First-principles data

TiRu4SiGe2 (space group Pmmm); r2SCAN; average distance between Ge and its 8 nearest neighbours: 2.596 Å
RuPd3Si3Ge (space group Pm); r2SCAN; average distance between Ge and its 8 nearest neighbours: 2.585 Å; average distance between Si and its 8 nearest neighbours: 2.571 Å